Calculated properties

## ZrTiNi₂Ge₄ (P4mm, #99), at 20 GPa
r²SCAN results
lowest optical-branch frequency at the BZ center (negative for an imaginary mode): 118.4 cm-1

## BiAsTa₂O₈ (P-1, #2)
PBEsol results
static dielectric constant: 28.6

## Na₂Zn₂PAs (P-6m2, #187)
MS2 results
V/N: 20.2 Å3/atom

## Y₄P₃Se (I4/mmm, #139)
GAM results
V/N: 23.1 Å3/atom